## Li₄SrN₂ [#136]
r2SCAN results
ΔH_f: -0.41 eV/atom

## Ba₂CrTcO₆ [#166]
r²SCAN+U results
ΔH_f: -2.58 eV/atom

## TiBeB [#63]
PBE results
ΔH_f: -0.41 eV/atom

## Sr₂FeRuO₆ [#12]
PBE+U results
ΔH_f: -2.23 eV/atom

## CoFe₄GaO₈ [#10]
r²SCAN+U results
ΔH_f: -1.69 eV/atom

## CoO [C2221]
r²SCAN+U results
ΔH_f: -1.20 eV/atom
experimental value: CoO (Fm-3m): formation enthalpy = -1.25 eV/atom (298 K, crystalline)

## Na3Sn5 [I4/mmm]
r2SCAN results
ΔH_f: -0.13 eV/atom

## NaLaS2 [P4/mmm]
HSE06 results
ΔH_f: -1.97 eV/atom

## Ce₂B₇C [#26]
PBE results
ΔH_f: -0.55 eV/atom

## PuTc2O7 [Cmc21]
r2SCAN results
ΔH_f: -2.02 eV/atom

## BaCuSb [#194]
PBE results
ΔH_f: -0.72 eV/atom

## LaNb₃O₆ [#71]
r²SCAN+D4 results
ΔH_f: -2.91 eV/atom

## K₄PbO₃ [#2]
PBEsol results
ΔH_f: -1.23 eV/atom

## Nb₃W [#223]
PBE results
ΔH_f: 0.07 eV/atom

## CaNi₂Al₅ [#71]
r2SCAN results
ΔH_f: -0.51 eV/atom

## LiAl(CN₂)₂ [#12]
HSE06 results
ΔH_f: -0.51 eV/atom

## K₂SrCd₃ [#194]
PBE results
ΔH_f: -0.09 eV/atom

## TeI₆ [#11]
r²SCAN+rVV10 results
ΔH_f: 0.04 eV/atom

## Hf₄Rh₃B₃ [#221]
r2SCAN results
ΔH_f: -0.71 eV/atom

## Li₃CuTe₂ [#122]
r2SCAN results
ΔH_f: -0.86 eV/atom

## TiVO4 [Pmc21]
r²SCAN+U results
ΔH_f: -2.81 eV/atom

## Sr₂Bi₂O₂Te₃ [#12]
PBE results
ΔH_f: -1.37 eV/atom

## Ta₃Ru₅B₂ [#127]
r2SCAN results
ΔH_f: -0.58 eV/atom

## SbOF3 [P-1]
r²SCAN+D4 results
ΔH_f: -2.12 eV/atom

## LuIrGe [#62]
PBEsol results
ΔH_f: -0.95 eV/atom

## CaO₄H₄(O₂) [#2], spin polarization neglected
r2SCAN results
ΔH_f: -0.93 eV/atom

## Ti9Be8Si4Te3 [P-62m]
r2SCAN results
ΔH_f: -0.52 eV/atom

## Ca3U2Cl12 [P-3]
r²SCAN+rVV10 results
ΔH_f: -2.57 eV/atom

## CoFe4AlO8 [C2/m]
r²SCAN+U results
ΔH_f: -1.90 eV/atom

## defect chalcopyrite zinc indium telluride
optB88-vdW results
ΔH_f: -0.36 eV/atom

## LiMgAs [P4/nmm]
r2SCAN results
ΔH_f: -0.88 eV/atom

## LiMn2BO4 [I-42m]
r2SCAN results
ΔH_f: -2.18 eV/atom